Computed values

Compound	Space group	System	Functional	Remark	Result	measured
Mg4La2PdPt	Amm2	-	SevenNet-l3i5 (machine-learned potential)	-	bulk modulus K 55 GPa	-
Mg3 Sr4	-	(110) film, slab thickness of about 9 Å	HSE	-	theoretical E_gap 0.00 eV	-
tetragonal Au2 Gd1 Si2	I4/mmm, tetragonal	(100) surface, 6.3 Å slab	GGA-PBEsol	-	surface energy σ 1.33 J m⁻²	-
Pd2Au7	P-31m	-	EAM (force field)	-	Voigt–Reuss–Hill shear modulus 31.96 GPa; polycrystalline Young's modulus (Hill) 90.30 GPa; elastic stiffness coefficient c11 225.1 GPa; elastic stiffness coefficient c12 150.2 GPa; elastic stiffness coefficient c13 140.4 GPa; elastic stiffness coefficient c33 238.3 GPa	-
Pd3Ag	Pm-3m	(111) surface, 4.5 Å film	SevenNet-0 (machine-learned potential)	-	surface energy σ 1.20 J m⁻²	-
orthorhombic Al2 O5 Si1	Pnnm, orthorhombic	Sb substituting for Si (SbSi), site fraction 1/4	DD-RSH-CAM	doubtful	theoretical widest gap in the density of states around EF 3.921 eV	undoped Al2 O5 Si1 (andalusite, Pnnm): band gap 9.2 eV (300 K, normal-incidence specular reflectance)
YNiSiN	-	(100) film, about 7 Å thick (on the ordered crystal's own axes), with Cu for the outermost Ni	HSE	-	theoretical E_gap 0.00 eV	-
orthorhombic thallium manganese chloride (TlMnCl₃)	Pnma, orthorhombic	(001) surface, 7.2 Å slab	HSE12s	-	theoretical E_gap 4.45 eV	-